DFT results

Al₄InPSb₄ (space group I4̄) / SevenNet-l3i5 (machine-learned potential) / ΔHf -0.22 eV per atom
F₆NNbO₂ (space group C2/m) / BEEF-vdW / ΔHf -2.16 eV per atom
Fe4CoNi15 (space group P4/mmm) / r2SCAN / ΔHf -0.10 eV per atom
TiCoCu (space group I4mm) / r2SCAN / ΔHf -0.19 eV per atom